First-principles data

Within HSE06 + spin-orbit coupling, Li5Pt2H9 (I4/mcm) is found to have a undoped conductivity over relaxation time (a, 600 K) of 0.0022 ×10¹⁸ per Ω m s, a undoped conductivity over relaxation time (a, 900 K) of 0.047 ×10¹⁸ per Ω m s, a undoped conductivity over relaxation time (c, 600 K) of 0.0043 ×10¹⁸ per Ω m s and a undoped conductivity over relaxation time (c, 900 K) of 0.089 ×10¹⁸ per Ω m s.

Ag2In2Te3Se (C2) was studied in r²SCAN + spin-orbit coupling (remark: The undoped crystal's own electrons and holes change the coefficient by 10 μV/K or more up to 10¹⁸ per cm³ at 600 K and up to 10¹⁹ at 900 K, and the second set's often at heavier doping and lower temperature too. Those values, of which some even have their sign reversed, hang on the gap, and on giving electrons and holes the same relaxation time. r2SCAN usually makes a gap too narrow. HSE06 gives these bands a gap of 0.79 eV), where its undoped conductivity over relaxation time (third, 300 K) equals 0.00044 ×10¹⁸ per Ω m s, its undoped conductivity over relaxation time (third, 600 K) equals 0.057 ×10¹⁸ per Ω m s and its undoped conductivity over relaxation time (third, 900 K) equals 0.36 ×10¹⁸ per Ω m s.